* reaction MoO2(CH3C(O)CHC(CH2)O)(acac)* → MoO2(acac)* + CH3C(O)CHC(CH2)O* on Mo(321), acac: acetylacetonate: rev-vdW-DF2 (remark: this method puts whole depositions too far uphill) reaction energy for separately adsorbed reactants and products -1.07 eV
* bare Ru(0001), reaction PhPO3H2 → C6H6O3P* + H* (by O-H scission; PhPO3H2 = phenylphosphonic acid), 1.01 nm² cell: RPBE//r2SCAN+rVV10 (remark: not checked against measurements) adsorbed-product state energy with respect to the isolated reactants -1.67 eV
* hydroxylated α-cristobalite SiO2(101) with 4.9 single silanols per nm², etch step (*O)3Si(CH3) + O(g) → (*O)3Si(CH2•) + OH(g) (O• taking H), surface unit cell of 1.63 nm²: RPBE//r2SCAN+rVV10 (remark: not checked against measurements; its electronic state is in doubt) energy of the adsorbed product state with respect to the separated reactants -0.37 eV, desorption energy (E_des) of the gas-phase product 0.23 eV
* otherwise bare Si(001)-(2×1) with one Sn atom immediately beneath the site, reaction H* + H* → H2(g) (recombinative desorption) at the two atoms of one dimer (Si-H and Si-H), surface cell area 2.36 nm²: RPBE//r2SCAN+rVV10 (remark: not checked against measurements) energy change of reaction, final state = separated products 1.65 eV, energy of reaction to the adsorbed products (desorption not included) 1.67 eV, E_des of the gaseous product -0.02 eV
* otherwise H-covered Si(001)-2×1, reaction SnH3* + H* → SnH2* + H2(g) (elimination from an adsorbed fragment; the group's H leaves with the other site's H) at the two atoms of one dimer (Ge-SnH3 and Ge-H), 2.36 nm² cell: RPBE//r2SCAN+rVV10 (remark: not checked against measurements; the path's product lies well above the lowest) energy of reaction including desorption of the gaseous product 1.40 eV, reaction energy (to the adsorbed products, before desorption) 1.39 eV, desorption energy E_des of the gaseous product 0.01 eV
* dissociation of adsorbed CHCHCCHCHC into adsorbed CCHCHCCHC and adsorbed H on the Si-terminated (021) surface of C49-TiSi2 (indexed with a < c < b): RPBE//rev-vdW-DF2 (remark: not checked against measurements; the surface itself rearranges) reaction energy for separately adsorbed reactants and products 0.35 eV
* transfer of one iodine atom from adsorbed MoNI3 to the Mo/N-terminated β-Mo2N(001) surface to leave adsorbed MoNI2: rev-vdW-DF2 (remark: this method puts whole depositions too far uphill; the program warned about an electronic state) reaction energy for separately adsorbed reactants and products -0.45 eV
* reaction Al(Me-amd)(CH3)* → Al(Me-amd)* + CH3* on Al-terminated RuAl(100), Me-amd: N,N'-dimethylacetamidinate: r2SCAN+rVV10//rev-vdW-DF2 (remark: this method puts whole depositions too far uphill) reaction energy for separately adsorbed reactants and products 0.57 eV
* clean phosphorus-terminated germanium (001) surface, 2×1, reaction 2 P (top layer) → P2(g) + a dimer vacancy (desorption of a group V dimer) at the two atoms of one dimer (bare P and bare P), surface cell area 2.56 nm²: HSE06-D3(BJ)//r2SCAN+rVV10 (remark: not checked against measurements; for the first to leave a perfect terrace) energy change of reaction, final state = separated products 4.93 eV
* elementary step *Ir(hfac)(CO)2 → *Ir(CO)2 + *hfac over Ir(111), hfac: hexafluoroacetylacetonate: RPBE//rev-vdW-DF2 (remark: this method puts whole depositions too far uphill) reaction energy for separately adsorbed reactants and products -0.08 eV
* MoOCl4* → MoOCl3* + Cl* on the Si-terminated (10-11) surface of hexagonal MoSi2: RPBE//rev-vdW-DF2 (remark: this method puts whole depositions too far uphill) reaction energy for separately adsorbed reactants and products -0.74 eV
* glassy HfO2, reaction Hf-O + CH3OH → Hf-OCH3 + H-O of one molecule with one Hf-O bond, attack on the Hf of an HfO7 unit at one 1.92 Å bond chosen for a low saddle point, leaving O shared by 2 Hf with a bridging angle of 113°: PBE0-D3(BJ) on r2SCAN+rVV10 geometries (remark: the same calculation in r2SCAN+rVV10 missed its lab check on reaction energies; a learned potential made the glass; other bonds change too; the search is unsure in glasses with a metal; the molecule falls apart with no barrier; the attacked bond doesn't fully break) ΔE_rxn (vs. free molecule + empty glass, negative = favourable) -0.39 eV
* CH3Br(ads) → CH3(ads) + Br(ads) on Si-terminated TaSi2(10-12): RPBE//rev-vdW-DF2 (remark: not checked against measurements) reaction energy for separately adsorbed reactants and products -1.54 eV
* Co(0001) with 7.1 Cl per nm² on its terrace, etch step *CoCl2 + *Cl → CoCl3(g) (the Co is an adatom, and takes Cl from the terrace), 0.84 nm² cell: rev-vdW-DF2//r2SCAN+rVV10 (remark: not checked against measurements) ΔE_rxn before desorption of the products 0.00 eV, reaction energy to the adsorbed product in its lowest form found -0.67 eV
* the reaction Cu(acac)* → Cu(CH3C(O)CHC(CH2)O)* + H* on Al-terminated θ-CuAl2(001), acac: acetylacetonate: r2SCAN+rVV10//rev-vdW-DF2 (remark: this method puts whole depositions too far uphill; the surface itself rearranges) reaction energy for separately adsorbed reactants and products 0.60 eV
* pristine TiN(100), reaction [C4H9S]* + MoO2Br2 → Br* + [C4H9S]MoO2Br at a full inhibitor layer of butanethiol (bound by BuSH → C4H9S* + ½ H2; 5.6 per nm²), 1.78 nm² surface unit cell: rev-vdW-DF2//r2SCAN+rVV10 (remark: not checked against measurements; other bonds change too; the reference layer relaxed to a lower form) ΔE_rxn (separated reactants → separated products) 0.84 eV